Simulation summary

When interstitial H near the interfaces of the Si(110)/SiO₂/HfO₂ stack (3.4 Å into the Si from interface 1, the upper (110) face of Si against SiO2, bonded to 2 Si at charge +1, bonded to 1 Si at charge -1) is calculated with HSE06 hybrid DFT (remark: one site in one model; its depth differs with its charge; this method missed its lab check; includes rebonding), the mass-weighted displacement ΔQ between the charge states (+1/-1) is 5.5 amu^½ Å.

When interstitial O in HfO2 in Pca21 (net spin 1 μB at charge +1 and 0 μB at charge 0) is calculated with HSE06 hybrid DFT (remark: one charge is never the lowest (negative U)), the mass-weighted displacement ΔQ between the charge states (+1/0) is 3.14 amu^½ Å and the largest displacement of an atom between the charge states (+1/0) is 0.22 Å.

When a complex of a silicon vacancy and nitrogen incorporated on the carbon sublattice (V_Si–N_C) in 4H-carborundum (on the hexagonal site of C and the quasi-cubic site of Si, net spin 1 μB at charge 0 and 2 μB at charge -1) is calculated with DD-r2SCAN (remark: may be a broken-symmetry spin state), the mass-weighted displacement ΔQ between the charge states (0/-1) is 0.72 amu^½ Å and the largest displacement of an atom between the charge states (0/-1) is 0.08 Å.

When H interstitial (H_i) near the interface, o-HfO₂(100) on a-Al₂O₃ (3.6 Å into the amorphous Al2O3 from interface 1, bonded to 1 O at charge +1, bonded to 2 Al at charge -1) is calculated with HSE06 hybrid DFT (remark: one site in one model; includes a wider rearrangement of the stack; this method missed its lab check; includes rebonding), the mass-weighted displacement ΔQ between the charge states (+1/-1) is 12.9 amu^½ Å.

We ran r2SCAN meta-GGA on lithium incorporated on the aluminum sublattice (Li_Al) in alpha-aluminium oxide (net spin 1 μB at charge +1 and 0 μB at charge 0) (remark: the spin is unsure) and found that its mass-weighted displacement ΔQ between the charge states (+1/0) is 1.36 amu^½ Å and its largest displacement of an atom between the charge states (+1/0) is 0.14 Å.

We ran HSE06 hybrid DFT on a complex of interstitial hydrogen and a gallium-on-arsenic antisite (Hᵢ–Ga_As) in gallium monoarsenide (net spin 1 μB at charge 0 and 0 μB at charge -1) and found that its mass-weighted displacement ΔQ between the charge states (0/-1) is 2.40 amu^½ Å and its largest displacement of an atom between the charge states (0/-1) is 0.12 Å.

When an oxygen vacancy (V_O) in C-type scandium(III) oxide (net spin 0 μB at charge 0 and 1 μB at charge -1) is calculated with HSE06 hybrid DFT, the mass-weighted displacement ΔQ between the charge states (0/-1) is 1.47 amu^½ Å and the largest displacement of an atom between the charge states (0/-1) is 0.12 Å.

When Al on Si's site next to Zr on Si's site in alpha-quartz SiO2 in P3221 (net spin 2 μB at charge +1 and 1 μB at charge 0, in a metastable form at charge 0) is calculated with HSE06 hybrid DFT (remark: it has rearranged away from the named sites; the same atoms are lower as another defect), the mass-weighted displacement ΔQ between the charge states (+1/0) is 14.62 amu^½ Å and the largest displacement of an atom between the charge states (+1/0) is 1.35 Å.

When titanium incorporated on the gallium sublattice (Ti_Ga) in beta-gallia in C2/m (on the Ga site with 6 O neighbours at a mean 2.00 Å, net spin 0 μB at charge +1 and 1 μB at charge 0) is calculated with r2SCAN meta-GGA, the mass-weighted displacement ΔQ between the charge states (+1/0) is 1.51 amu^½ Å and the largest displacement of an atom between the charge states (+1/0) is 0.11 Å.

When nickel incorporated on the boron sublattice (Ni_B) in boron nitride in F4̄3m (net spin 2 μB at charge -1 and 1 μB at charge -2) is calculated with DD-r2SCAN, the mass-weighted displacement ΔQ between the charge states (-1/-2) is 0.69 amu^½ Å and the largest displacement of an atom between the charge states (-1/-2) is 0.06 Å.

When a complex of interstitial nitrogen and a substitutional bismuth dopant (Nᵢ–Bi_Si) in elemental silicon (net spin 0 μB at charge +2 and 1 μB at charge +1) is calculated with r2SCAN meta-GGA (remark: one charge would lose its carrier to a band), the mass-weighted displacement ΔQ between the charge states (+2/+1) is 2.13 amu^½ Å and the largest displacement of an atom between the charge states (+2/+1) is 0.14 Å.

When a complex of interstitial hydrogen and interstitial carbon (Hᵢ–Cᵢ) in carbon in Fd3̄m (net spin 0 μB at charge +1 and 1 μB at charge 0) is calculated with HSE06 hybrid DFT, the mass-weighted displacement ΔQ between the charge states (+1/0) is 0.34 amu^½ Å and the largest displacement of an atom between the charge states (+1/0) is 0.03 Å.

When W on In's site next to interstitial F in InGaZnO4 in P2/m (with its cations ordered, on the In site with 6 O neighbours at a mean 2.19 Å, net spin 0 μB at charge +2 and 1 μB at charge +1, in a metastable form at charge +1) is calculated with DD-r2SCAN, the mass-weighted displacement ΔQ between the charge states (+2/+1) is 3.08 amu^½ Å and the largest displacement of an atom between the charge states (+2/+1) is 0.17 Å.

When Os on Ti's site in rutile TiO2 in P42/mnm (net spin 2 μB at charge 0 and 1 μB at charge -1) is calculated with DD-r2SCAN (remark: depends on the cell's size), the mass-weighted displacement ΔQ between the charge states (0/-1) is 2.34 amu^½ Å and the largest displacement of an atom between the charge states (0/-1) is 0.11 Å.

We ran r2SCAN meta-GGA on F on O's site next to a vacancy of In in bixbyite In2O3 in Ia-3 (on the In site with 6 O neighbours at a mean 2.19 Å, net spin 1 μB at charge +1 and 0 μB at charge 0) (remark: one charge is never the lowest (negative U)) and found that its mass-weighted displacement ΔQ between the charge states (+1/0) is 3.34 amu^½ Å and its largest displacement of an atom between the charge states (+1/0) is 0.13 Å.

When chromium incorporated on the gallium sublattice (Cr_Ga) in gallium(III) antimonide (net spin 3 μB at charge 0 and 4 μB at charge -1) is calculated with HISS (remark: may be a broken-symmetry spin state), the mass-weighted displacement ΔQ between the charge states (0/-1) is 3.48 amu^½ Å and the largest displacement of an atom between the charge states (0/-1) is 0.13 Å.

When a complex of germanium incorporated on the silicon sublattice and carbon incorporated on the silicon sublattice (Ge_Si–C_Si) in β-trisilicon tetranitride in P6₃/m (net spin 1 μB at charge -1 and 0 μB at charge -2) is calculated with DD-r2SCAN, the mass-weighted displacement ΔQ between the charge states (-1/-2) is 2.32 amu^½ Å and the largest displacement of an atom between the charge states (-1/-2) is 0.40 Å.

When osmium incorporated on the titanium sublattice (Os_Ti) in tetragonal strontium titanium oxide (net spin 0 μB at charge +4 and 1 μB at charge +3) is calculated with DD-r2SCAN (remark: depends on the cell's size; may include a distortion of the host itself), the mass-weighted displacement ΔQ between the charge states (+4/+3) is 1.72 amu^½ Å and the largest displacement of an atom between the charge states (+4/+3) is 0.07 Å.

We ran HISS on an arsenic-on-boron antisite (As_B) in cubic boron monoarsenide in F4̄3m (net spin 0 μB at charge +2 and 1 μB at charge +1) and found that its mass-weighted displacement ΔQ between the charge states (+2/+1) is 0.79 amu^½ Å and its largest displacement of an atom between the charge states (+2/+1) is 0.04 Å.

We ran HSE06 hybrid DFT on O interstitial (O_i) near the interface, o-Hf₀.₅Zr₀.₅O₂(100) on a-SiO₂ (0.4 Å into the orthorhombic Hf0.5Zr0.5O2 from interface 1, bonded to 1 Hf + 2 O at charge +2, bonded to 1 Hf + 1 Si + 1 Zr at charge -2) (remark: one site in one model; a metastable level; the defect moves or rebonds away from this site; this method missed its lab check; includes rebonding) and found that its mass-weighted displacement ΔQ between the charge states (0/-1) is 7.9 amu^½ Å.

We ran DD-r2SCAN on a phosphorus-on-gallium antisite (P_Ga) in gallium monophosphide (net spin 0 μB at charge 0 and 1 μB at charge -1) and found that its mass-weighted displacement ΔQ between the charge states (0/-1) is 2.09 amu^½ Å and its largest displacement of an atom between the charge states (0/-1) is 0.21 Å.

We ran HISS on osmium incorporated on the zinc sublattice (Os_Zn) in zinc monoxide (net spin 1 μB at charge +3 and 0 μB at charge +2) and found that its mass-weighted displacement ΔQ between the charge states (+3/+2) is 2.36 amu^½ Å and its largest displacement of an atom between the charge states (+3/+2) is 0.14 Å.

When Cr on Mg's site in MgO in Fm-3m (net spin 2 μB at charge +2 and 3 μB at charge +1) is calculated with DD-r2SCAN, the mass-weighted displacement ΔQ between the charge states (+2/+1) is 1.17 amu^½ Å and the largest displacement of an atom between the charge states (+2/+1) is 0.11 Å.

We ran HSE06 hybrid DFT on interstitial H near the interfaces of the Si(001)/SiO₂/Hf₀.₅Zr₀.₅O₂ stack (0.7 Å into the amorphous SiO2 from interface 2, the first interface of SiO2 with Hf0.5Zr0.5O2, bonded to 1 O at charge +1, bonded to 1 Hf at charge -1) (remark: one site in one model; one charge is only metastable; the H stays a proton, with its electrons on the stack's own atoms; its depth differs with its charge; this method missed its lab check; includes rebonding) and found that its mass-weighted displacement ΔQ between the charge states (0/-1) is 15.6 amu^½ Å.

When germanium incorporated on the silicon sublattice (Ge_Si) in sinoite (disilicon dinitride oxide) (net spin 0 μB at charge 0 and 1 μB at charge -1) is calculated with HISS (remark: one charge is never the lowest (negative U)), the mass-weighted displacement ΔQ between the charge states (0/-1) is 3.82 amu^½ Å and the largest displacement of an atom between the charge states (0/-1) is 0.59 Å.

We ran HISS on vanadium incorporated on the yttrium sublattice in C-type yttrium(III) oxide (on the Y site with 6 O neighbours at a mean 2.28 Å, net spin 2 μB at charge 0 and 3 μB at charge -1) and found that its mass-weighted displacement ΔQ between the charge states (0/-1) is 1.86 amu^½ Å and its largest displacement of an atom between the charge states (0/-1) is 0.17 Å.

When Cr on Al's site in wurtzite AlN in P63mc (net spin 4 μB at charge -1 and 5 μB at charge -2) is calculated with DD-r2SCAN, the mass-weighted displacement ΔQ between the charge states (-1/-2) is 1.54 amu^½ Å and the largest displacement of an atom between the charge states (-1/-2) is 0.22 Å.

When near-interfacial nitrogen vacancy in the Al₂SiO₅/GaN(0001) system (1.5 Å into the GaN from interface 1, the Ga face, (0001), of GaN against Al2SiO5, at a site bonded to 4 Ga) is calculated with HSE06 hybrid DFT (remark: one site in one model; the defect moves or rebonds away from this site; this method missed its lab check; includes rebonding), the mass-weighted displacement ΔQ between the charge states (+1/-1) is 17.9 amu^½ Å.

When nitrogen incorporated on the oxygen sublattice (N_O) in hexagonal lanthanum(III) oxide in P3̄m1 (net spin 1 μB at charge +2 and 0 μB at charge +1) is calculated with DD-r2SCAN (remark: one charge is never the lowest (negative U)), the mass-weighted displacement ΔQ between the charge states (+2/+1) is 3.64 amu^½ Å and the largest displacement of an atom between the charge states (+2/+1) is 0.31 Å.

When a vacancy of Zr in ZrSiO4 in I41/amd (net spin 0 μB at charge -2 and 1 μB at charge -3) is calculated with DD-r2SCAN (remark: one charge is never the lowest (negative U)), the mass-weighted displacement ΔQ between the charge states (-2/-3) is 6.03 amu^½ Å and the largest displacement of an atom between the charge states (-2/-3) is 0.86 Å.

When nitrogen incorporated on the oxygen sublattice (N_O) in argutite (germanium oxide) (net spin 1 μB at charge 0 and 0 μB at charge -1) is calculated with HISS, the mass-weighted displacement ΔQ between the charge states (0/-1) is 1.79 amu^½ Å and the largest displacement of an atom between the charge states (0/-1) is 0.14 Å.

When a complex of zinc incorporated on the gallium sublattice and aluminum incorporated on the gallium sublattice (Zn_Ga–Al_Ga) in gallium mononitride (net spin 1 μB at charge 0 and 0 μB at charge -1) is calculated with HSE06 hybrid DFT, the mass-weighted displacement ΔQ between the charge states (0/-1) is 1.68 amu^½ Å and the largest displacement of an atom between the charge states (0/-1) is 0.15 Å.